The reaction InCH3(g) → InCH3* (adsorption of a growth species) on clean Ge(001)-(2×1) surface (2.56 nm² surface cell) was studied in HSE06-D3(BJ)//r2SCAN+rVV10 (remark: not checked against measurements), where its adsorption energy (negative if bound) equals -2.06 eV. one Ar atom on free-standing monolayer 1H-WSe₂ with two Se vacancies, one in each face and as close as they can be was studied in rev-vdW-DF2 on r2SCAN+rVV10 geometries (remark: r2SCAN+rVV10 missed its lab check on the few such cases measured), where its adsorption energy (in its physisorption well, negative if bound) equals -0.147 eV. The reaction GaCH3(g) → GaCH3* (adsorption of a growth species) on β phase of the c(4×4) reconstruction of clean AlAs(001) (1.28 nm² supercell) was studied in r2SCAN+rVV10 (remark: not checked against measurements; a bond of the slab itself opens), where its adsorption energy (negative if bound) equals -2.14 eV. atomic Cl on the Co/Si-terminated CoSi(100) surface (1.3 Cl atoms/nm², most stable site) was studied in rev-vdW-DF2 (remark: this method missed its lab check on pure metals; the clean slab may be magnetic), where its adsorption energy (Cl taken from gaseous HCl minus ½ H2, negative if exothermic) equals -1.20 eV. one Kr atom on free-standing monolayer h-BN with a 16-atom hole (four rings, fused as in pyrene) whose 10 rim atoms each carry one H (inequivalent top and bottom sides of the relaxed defect, top assigned to one of them by convention) was studied in HSE06-D3(BJ) on r2SCAN+rVV10 geometries (remark: r2SCAN+rVV10 missed its lab check on the few such cases measured), where its adsorption energy (in its physisorption well on the way in from above, negative if bound) equals -0.159 eV. Within RPBE on rescaled rev-vdW-DF2 geometries, atomic O on the TiN(100) surface (1.4 O/nm², most stable site) (remark: the same calculation in rev-vdW-DF2 missed its lab check on pure metals) is found to have an adsorption energy (O taken from gaseous H2O minus H2, negative if exothermic) of -0.45 eV. Within RPBE on rescaled rev-vdW-DF2 geometries, B/Ru(10-15) (stepped surface) (1.0 B/nm², most stable site) (remark: the same calculation in rev-vdW-DF2 missed its lab check on pure metals) is found to have an adsorption energy (B taken from gaseous BH3 minus 3/2 H2, negative if exothermic) of -1.59 eV.